First-principles data

Compound	Space group	Method	Average electron effective mass [m_0]
AgAl3As2Se2	P-4m2	HLE17	0.17